Calculations on ordered SnS1.25Se0.75 (space group P3m1, no. 156) (-1.5% (0001) biaxial strain) with MACE-MPA-0+D3(BJ) (machine-learned potential) yield an energy relative to the unstrained cell of 5.234 meV/atom and a mean in-plane stress, positive in tension of -2.441 GPa.

With GFN1-xTB (tight binding), we obtain for AlGa5As6 (space group C222, no. 21) (biaxially strained by +2% in the (001) plane, cell otherwise fixed) an energy relative to the unstrained cell of 6.995 meV/atom and a mean in-plane stress, positive in tension of 2.294 GPa.

Calculations on Cd3ZnSe4 (space group P3m1) (-1.5% biaxial strain in the (0001) plane) with MACE-MPA-0 (machine-learned potential) yield an energy relative to the unstrained cell of 3.208 meV/atom and a mean in-plane stress, positive in tension of -1.220 GPa.

With PBEsol, we obtain for SnZn2GeO6 (space group C2/m, no. 12) ([001] axis strained uniaxially by -1%) an energy relative to the unstrained cell of 0.932 meV/atom and a uniaxial stress, positive in tension of -2.388 GPa.